Calculated properties

Hf2ZrS6 in P-3m1; PBE (remark: doubtful: it includes the strain energy of another functional's geometry); formation energy: -1.6 eV/atom